DFT-r2SCAN predicts that the 197Au Mössbauer spectrum of ZrAuInGa (space group Pmmm) has a gold quadrupole splitting Δ of 1.80 mm/s, a Vzz at the Au nucleus of 17.0 ×10²¹ V/m² and an asymmetry parameter of the electric field gradient at Au of 0.03.
r²SCAN with spin–orbit coupling gives monoclinic Ba2SnSe2S2 (space group P2_1/m) an intrinsic electron or hole concentration at 900 K of 2.1e+14 per cm³.
r²SCAN with HSE06 band edges predicts that Ti on Al's site in Ba3Al2F12 (space group Pnnm) (in the growth that favours it most) has a defect formation energy E^f for a mid-gap Fermi level of 0.09 eV.
DFT-r2SCAN predicts that rhombohedral Ca3Au2Ga7 (space group R-3m) has a Vzz at the Au nucleus of -8.97 ×10²¹ V/m², an asymmetry parameter of the electric field gradient at Au of 0.00, an unsigned quadrupole coupling constant (QCC) of Au of 119 MHz and a frequency of the uppermost Au NQR line of 59.3 MHz.
HSE06 with spin–orbit coupling gives holes in hexagonal BaSb (space group P-62m) a thermoelectric power (TEP) at 600 K with doping of 1e+21 per cubic centimetre of 45 uV/K.
r²SCAN+rVV10 predicts that monoclinic Ca3Ga2Bi4 (space group C2/c) has a density of states at the Fermi level with spin-orbit coupling of 0.09 per eV per atom.
DD-RSH-CAM gives a lithium atom occupying a cadmium lattice site (Li_Cd) in rock-salt cadmium monosulfide an E(1+/1-) - E_VBM of 0.47 eV and an E_CBM - E(1+/1-) of 1.10 eV.
DFT-r2SCAN predicts that monoclinic AgIr(SO4)2 (space group C2/m) has a Vzz at the Ir nucleus of 5.37 ×10²¹ V/m², an asymmetry parameter of the electric field gradient at Ir of 0.17, an unsigned quadrupole coupling constant (QCC) of Ir of 106 MHz and a frequency of the uppermost Ir NQR line of 53.2 MHz.
r²SCAN+rVV10 predicts that orthorhombic Na2ZnSn2S6 (space group Fdd2) has a root-mean-square displacement of Na along one axis at 0 K of 0.086 Å, a root-mean-square displacement of Zn along one axis at 0 K of 0.051 Å, a root-mean-square displacement of Sn along one axis at 0 K of 0.042 Å and a root-mean-square displacement of S along one axis at 0 K of 0.058 Å.
DFT-r2SCAN predicts that tetragonal ThIrIn5 (space group P4/mmm) has a Vzz at the Ir nucleus of 1.43 ×10²¹ V/m² and an asymmetry parameter of the electric field gradient at Ir of 0.00.
r²SCAN+rVV10 with HSE06 band edges gives Mn on La's site in La4N2Se3 (space group C2/c) (site 8f at 0.16 0.42 0.57) (remark: further charges may be stable) an E(3+/2+) - E_VBM of 0.39 eV.
DFT-r2SCAN predicts that the nitrogen-strontium pair (N_O–Sr_La) in rhombohedral lanthanum aluminium oxide (space group R-3c) has a metastable E(0/1-) - E_VBM of 0.83 eV.
r²SCAN with spin–orbit coupling gives electrons in the conduction band of orthorhombic Ba(NH3)(BH4)2 (space group Pnma) a maximum S²σ/τ at 600 K of 19 ×10¹⁰ W/(m K² s) and a maximum S²σ/τ at 900 K of 20 ×10¹⁰ W/(m K² s).
DFT-r2SCAN predicts that orthorhombic Rh2IrO6 (space group Pnnm) has a Vzz at the Ir nucleus of -26.9 ×10²¹ V/m², an asymmetry parameter of the electric field gradient at Ir of 0.88, an unsigned quadrupole coupling constant (QCC) of Ir of 531 MHz and a frequency of the uppermost Ir NQR line of 298 MHz.
DFT-r2SCAN gives orthorhombic LaAuZn2 (space group Cmcm) a Vzz at the Au nucleus of 25.3 ×10²¹ V/m² and an asymmetry parameter of the electric field gradient at Au of 0.38.
DFT-r2SCAN gives Cs2AgF6 (space group I4/mmm) an electron density-of-states effective mass of 4.9 m_e, an effective density of states in the conduction band at 300 K of 2.7e+20 per cm³, a density of states effective mass of holes of 18 m_e, a valence band effective density of states Nv at 300 K of 1.8e+21 per cm³ and a valence-band separation Ev1 − Ev2 within the VBM spin channel of 0.91 eV.
r²SCAN+rVV10 predicts that orthorhombic RbAuNpS3 (space group Cmcm) has an unsigned quadrupole coupling constant (QCC) of Au of 237 MHz and a frequency of the uppermost Au NQR line of 119 MHz.
DFT-r2SCAN predicts that hexagonal Y6WBi2 (space group P-62m) has a Curie temperature of 85 K, a magnetic ordering temperature in the mean-field approximation of 107 K, a Curie–Weiss temperature of 107 K and a magnon energy bandwidth of 168 meV.
r²SCAN+rVV10 with HSE06 band edges predicts that monolayer BiOBr on TiS2 (remark: this method failed a lab check: a barrier's change between two contacts, against spectra) has an n-type barrier height of 0.945 eV.
r²SCAN with spin–orbit coupling predicts that tetragonal Nb2Co2Au (space group P4/mbm) has an orbital moment of Co for c-axis magnetisation of 0.038 μ_B.
DFT-r2SCAN gives CsOsF6 (space group R-3m) a Vzz at the Os nucleus of -2.03 ×10²¹ V/m² and an asymmetry parameter of the electric field gradient at Os of 0.00.
r²SCAN+rVV10 with HSE06 band edges predicts that Bi2S3(100) (Pnma) on a HgCdTe2(100) (P-4m2) [zincblende (110)] substrate (remark: this method missed its lab check) has a conduction band step from HgCdTe2 to Bi2S3 of -0.04 eV.
r²SCAN+rVV10 with HSE06 band edges gives BiITe/SnSe2 bilayer a conduction band step from SnSe2 to BiITe of 0.241 eV.
r²SCAN with spin–orbit coupling gives orthorhombic VBi (space group Pmma) a magnetic anisotropy constant K of 1.17 MJ/m³ and a magneto-crystalline anisotropy energy E_MCA of 0.34 meV per magnetic atom.
r²SCAN with HSE06 band edges predicts that a fluorine atom occupying an oxygen lattice site (F_O) in double perovskite Ba2TmNbO6 (defect formation energy minimized over growth conditions) (remark: further charges may be stable) has a defect formation energy E^f for a mid-gap Fermi level of -0.98 eV.
r²SCAN with spin–orbit coupling predicts that tetragonal SrMn2C2 (space group I4/mmm) has an orbital moment of Mn for c-axis magnetisation of 0.023 μ_B and an orbital contribution to the Mn magnetic moment with spins oriented along the a axis of 0.011 μ_B.
DFT-r2SCAN predicts that tetragonal CsRb2OsO4 (space group I-4m2) has an unsigned quadrupole coupling constant (QCC) of Os of 1340 MHz and a frequency of the uppermost Os NQR line of 688 MHz.
DFT-HSE06 predicts that C on S's site next to N on S's site in 2H-MoS2 (space group P63/mmc) has a binding energy (Fermi energy at the conduction band edge, positive means attraction) of 0.14 eV.
HSE06 with spin–orbit coupling gives holes in trigonal zinc perrhenate (space group P-3m1) a thermoelectric power (TEP) at 900 K with doping of 1e+18 per cubic centimetre of 867 uV/K, a thermoelectric power (TEP) at 900 K with doping of 1e+19 per cubic centimetre of 668 uV/K, a thermoelectric power (TEP) at 900 K with doping of 1e+20 per cubic centimetre of 470 uV/K and a thermoelectric power (TEP) at 900 K with doping of 1e+21 per cubic centimetre of 273 uV/K.
r²SCAN with HSE06 band edges gives Zn on Be's site in Zn3BeO4 (space group Pmn21) (in the growth that favours it most) a defect formation energy E^f for a mid-gap Fermi level of 0.27 eV.
DFT-r2SCAN predicts that monoclinic Ti8Ta2Rh (space group C2/m) has an electron population outside the atomic regions per formula unit of 0.07.
r²SCAN+rVV10 with HSE06 band edges predicts that P3221 SiO2(01-11) on I23 Bi12GeO20(100) (remark: this method missed its lab check) has a conduction band step from Bi12GeO20 to SiO2 of 3.28 eV.